{"compound": "YZnGa", "space_group": "P63mc", "method": "PET-OMAD-S (machine-learned potential)", "Voigt–Reuss–Hill shear modulus [GPa]": 55.19, "Young's modulus E in the Hill approximation [GPa]": 133.3, "elastic stiffness constant C11 [GPa]": 154.5, "elastic stiffness constant C12 [GPa]": 50.87, "elastic stiffness constant C13 [GPa]": 40.86, "elastic stiffness constant C33 [GPa]": 117.9}
{"compound": "cadmium sulfate", "space_group": "Cmcm", "method": "DFT (r2SCAN)", "Voigt–Reuss–Hill shear modulus [GPa]": 29.65, "Young's modulus E in the Hill approximation [GPa]": 76.94, "Poisson's ratio (Voigt–Reuss–Hill average)": 0.298, "polycrystalline P-wave velocity [km/s]": 4.844, "aggregate shear-wave velocity VS [km/s]": 2.600}
{"compound": "ZrPd5As", "space_group": "P4/mmm", "method": "PET-OMat-S (machine-learned potential)", "Voigt–Reuss–Hill shear modulus [GPa]": 47.35, "Young's modulus E in the Hill approximation [GPa]": 128.1, "elastic stiffness constant C11 [GPa]": 196.2, "elastic stiffness constant C12 [GPa]": 115.9, "elastic stiffness constant C13 [GPa]": 122.5, "elastic stiffness constant C33 [GPa]": 191.0}
{"compound": "PdPt5Fe2", "space_group": "I4/mmm", "method": "PET-OMat-S (machine-learned potential)", "remark": "not the ground state", "Voigt–Reuss–Hill shear modulus [GPa]": 79.30, "Young's modulus E in the Hill approximation [GPa]": 209.6, "elastic stiffness constant C11 [GPa]": 327.2, "elastic stiffness constant C12 [GPa]": 101.3, "elastic stiffness constant C13 [GPa]": 159.0, "elastic stiffness constant C33 [GPa]": 265.1}
{"compound": "stannite copper cadmium tin sulfide", "method": "DFT (r2SCAN)", "Voigt–Reuss–Hill shear modulus [GPa]": 25.48, "Young's modulus E in the Hill approximation [GPa]": 68.40, "elastic stiffness constant C11 [GPa]": 93.29, "elastic stiffness constant C12 [GPa]": 64.41, "elastic stiffness constant C13 [GPa]": 61.12}
{"compound": "Pb2Ga2O5", "space_group": "Ima2", "method": "MACE-MPA-0+D3(BJ) (machine-learned potential)", "Voigt–Reuss–Hill shear modulus [GPa]": 38.71, "Young's modulus E in the Hill approximation [GPa]": 103.8, "maximum phonon frequency at Γ (simulation cell) [1/cm]": 728.3, "Poisson's ratio (Voigt–Reuss–Hill average)": 0.341, "polycrystalline P-wave velocity [km/s]": 4.379, "aggregate shear-wave velocity VS [km/s]": 2.152}
{"compound": "Ag2MgSiS3Se", "space_group": "Cm", "method": "MACE-MPA-0 (machine-learned potential)", "Voigt–Reuss–Hill shear modulus [GPa]": 14.91, "Young's modulus E in the Hill approximation [GPa]": 40.84, "Poisson's ratio (Voigt–Reuss–Hill average)": 0.370, "polycrystalline P-wave velocity [km/s]": 4.271, "aggregate shear-wave velocity VS [km/s]": 1.940, "Debye temperature derived from elastic moduli [K]": 228.2}
{"compound": "LaAuZn2Sn", "space_group": "I4mm", "method": "PET-MAD-S 1.6 (machine-learned potential)", "Voigt–Reuss–Hill shear modulus [GPa]": 25.08, "Young's modulus E in the Hill approximation [GPa]": 68.21, "elastic stiffness constant C11 [GPa]": 110.6, "elastic stiffness constant C12 [GPa]": 57.37, "elastic stiffness constant C13 [GPa]": 72.88, "elastic stiffness constant C33 [GPa]": 103.3}